Simulation summary

## melt-quenched amorphous InGaZnO₄ (quench rate 270 K/ps), Zn atom (neighbours O at 1.93, 1.95, 2.11 and 2.16 Å; nearest metal Ga at 2.98 Å; 3.5 Å from the defect) at an O vacancy (charge +2; the missing O was bonded to 1 In and 2 Ga; nearest metals Ga at 2.0 Å, In at 2.1 Å, In at 2.8 Å, Ga at 3.0 Å and Ga at 3.1 Å)
HSE06 ΔSCF on r2SCAN geometries results
remark: not checked against measurements; a learned potential made the glass; without the cell's charged background, about 0.2 eV higher per unit of positive charge
core-level Zn 2p binding-energy shift (relative to its element's mean in the defect-free film): 1.01 eV

## amorphous In-Ga-Zn oxide (In:Ga:Zn = 10:1:1), Zn atom (neighbours O at 1.92, 2.04 and 2.07 Å; H at 1.65 Å; nearest metal Zn at 3.22 Å; 1.65 Å from the defect) at an O vacancy holding one H (charge -1; as H on metal; the missing O was bonded to 3 In and 1 Zn; nearest metals In at 2.1 Å, In at 2.1 Å, Zn at 2.2 Å, In at 2.6 Å and Zn at 3.7 Å)
LAK ΔSCF on r2SCAN geometries results
remark: not checked against measurements; a learned potential made the glass; it may ionize in a larger cell; metals trap two of the electrons, and in HSE06 such forms are almost never as stable as charge +1; without the cell's charged background, about 0.2 eV higher per unit of positive charge
core-level Zn 2p binding-energy shift (relative to its element's mean in the defect-free film): 0.08 eV

## amorphous multicomponent oxide with In, Ga and Zn cations in a mole ratio of 2:1:3, Zn atom (with a share of the trapped electrons; neighbours O at 1.96, 1.96 and 1.97 Å; H at 1.61 Å; nearest metal Zn at 2.83 Å; 1.61 Å from the defect) at an O vacancy holding one H (charge -1; as H on metal; the missing O was bonded to 2 In and 2 Zn; nearest metals Zn at 1.5 Å, In at 1.7 Å, Zn at 2.1 Å, In at 2.5 Å and In at 3.5 Å)
LAK ΔSCF on r2SCAN geometries results
remark: not checked against measurements; a learned potential made the glass; it may ionize in a larger cell; metals trap two of the electrons, and in HSE06 such forms are almost never as stable as charge +1; without the cell's charged background, about 0.2 eV higher per unit of positive charge
core-level Zn 2p binding-energy shift (relative to its element's mean in the defect-free film): -0.44 eV

## atomistic model 2 of the all-amorphous SiO₂-on-InGaZnO₄ stack, Zn atom (bonded to 4 O at 1.93 to 2.12 Å; 1.9 Å from the defect's centre; 2.1 Å into the amorphous InGaZnO4 from the interface) at N on O's site with added H (charge +5; spin moment 1 μB; 0.9 Å into the amorphous InGaZnO4 from the interface) in a stack
HSE06 ΔSCF results
remark: atoms' shifts narrowly missed their lab check; one small model of the interface; the mean of any spin-split line; includes a wider rearrangement of the stack; an unsure alignment; atoms move off their sites
core-level Zn 2p binding-energy shift (relative to the mean line inside the amorphous InGaZnO4 without the defect): 2.10 eV

## a-GaZnO (Ga:Zn = 2:1), Zn atom (with a share of the trapped electrons; neighbours O at 1.94, 1.96 and 2.25 Å; nearest metal Zn at 2.42 Å; 1.64 Å from the defect) at an O vacancy (charge 0; the missing O was bonded to 2 Ga and 2 Zn; nearest metals Zn at 1.6 Å, Zn at 1.6 Å, Ga at 1.9 Å, Ga at 2.5 Å and Ga at 3.5 Å)
LAK ΔSCF on r2SCAN geometries results
remark: not checked against measurements; a learned potential made the glass
core-level Zn 2p binding-energy shift (relative to its element's mean in the defect-free film): 0.30 eV

## amorphous In-Zn oxide (In:Zn = 1:2), Zn atom (neighbours O at 1.96, 1.97, 2.02 and 2.37 Å; H at 1.64 Å; nearest metal In at 2.97 Å; 1.64 Å from the defect) at interstitial H (charge -1; as H on metal; nearest metals Zn at 1.6 Å, In at 1.8 Å, Zn at 2.3 Å, Zn at 3.3 Å and In at 3.4 Å)
LAK ΔSCF on r2SCAN geometries results
remark: not checked against measurements; a learned potential made the glass; usually not the lowest form at this charge; without the cell's charged background, about 0.2 eV higher per unit of positive charge
core-level Zn 2p binding-energy shift (relative to its element's mean in the defect-free film): -0.05 eV

## a-InZnO (In:Zn = 1:3), Zn atom (neighbours O at 1.83, 1.86 and 1.97 Å; nearest metal Zn at 2.91 Å; 2.24 Å from the defect) at an O vacancy (charge +2; the missing O was bonded to 1 In and 3 Zn; nearest metals Zn at 2.2 Å, Zn at 2.4 Å, Zn at 2.4 Å, In at 2.6 Å and Zn at 3.1 Å)
HSE06 ΔSCF on r2SCAN geometries results
remark: not checked against measurements; a learned potential made the glass; without the cell's charged background, about 0.2 eV higher per unit of positive charge
core-level Zn 2p binding-energy shift (relative to its element's mean in the defect-free film): 0.76 eV

## amorphous multicomponent oxide with In, Ga and Zn cations in a mole ratio of 1:3:6, Zn atom (neighbours O at 1.93, 1.99 and 2.00 Å; H at 1.65 Å; nearest metal Zn at 2.84 Å; 1.65 Å from the defect) at an O vacancy holding one H (charge -1; as H on metal; the missing O was bonded to 1 In, 1 Ga and 2 Zn; nearest metals Zn at 1.9 Å, Zn at 2.0 Å, Ga at 2.0 Å, In at 2.2 Å and Zn at 2.8 Å)
r2SCAN ΔSCF results
remark: not checked against measurements; a learned potential made the glass; it may ionize in a larger cell; metals trap two of the electrons, and in HSE06 such forms are almost never as stable as charge +1; without the cell's charged background, about 0.2 eV higher per unit of positive charge
core-level Zn 2p binding-energy shift (relative to its element's mean in the defect-free film): 0.24 eV

## amorphous multicomponent oxide with In, Ga and Zn cations in a mole ratio of 1:4:1, Zn atom (neighbours O at 1.96, 2.04, 2.04, 2.07 and 2.25 Å; nearest metal Ga at 3.03 Å; 3.2 Å from the defect) at an O vacancy (charge +2; the missing O was bonded to 1 In, 2 Ga and 1 Zn; nearest metals In at 2.4 Å, Ga at 2.5 Å, Zn at 2.7 Å, Ga at 2.8 Å and Zn at 3.2 Å)
LAK ΔSCF on r2SCAN geometries results
remark: not checked against measurements; a learned potential made the glass; includes a lasting rearrangement of the glass; without the cell's charged background, about 0.2 eV higher per unit of positive charge
core-level Zn 2p binding-energy shift (relative to its element's mean in the defect-free film): -0.18 eV

## a-GaZnO (Ga:Zn = 5:1), Zn atom (neighbours O at 1.93, 2.04, 2.07, 2.22, 2.40 and 2.41 Å; nearest metal Ga at 2.98 Å), defect-free, melt-quenched sample 3
HSE06 ΔSCF on r2SCAN geometries results
remark: not checked against measurements; a learned potential made the glass
core-level Zn 2p binding-energy shift (relative to its element's mean in the defect-free film): 0.10 eV

## a-GaZnO (Ga:Zn = 1:1), Zn atom (neighbours O at 1.87, 1.93, 1.97 and 2.10 Å; nearest metal Zn at 2.85 Å; 2.47 Å from the defect) at an O vacancy (charge +2; the missing O was bonded to 2 Ga and 2 Zn; nearest metals Ga at 2.2 Å, Zn at 2.4 Å, Zn at 2.5 Å, Ga at 2.6 Å and Ga at 3.2 Å)
LAK ΔSCF on r2SCAN geometries results
remark: not checked against measurements; a learned potential made the glass; without the cell's charged background, about 0.2 eV higher per unit of positive charge
core-level Zn 2p binding-energy shift (relative to its element's mean in the defect-free film): -0.02 eV

## a-InZnO (In:Zn = 1:5), Zn atom (neighbours O at 1.95, 1.97 and 1.98 Å; H at 1.66 Å; nearest metal Zn at 2.92 Å; 1.66 Å from the defect) at an O vacancy with one H 2.6 Å away (charge +1; as H on metal; the missing O was bonded to 1 In and 3 Zn; the metals nearest to the vacant site are Zn at 2.4 Å, Zn at 2.6 Å, Zn at 2.7 Å, In at 2.9 Å and Zn at 3.1 Å)
r2SCAN ΔSCF results
remark: not checked against measurements; a learned potential made the glass; includes a lasting rearrangement of the glass; without the cell's charged background, about 0.2 eV higher per unit of positive charge
core-level Zn 2p binding-energy shift (relative to its element's mean in the defect-free film): 0.47 eV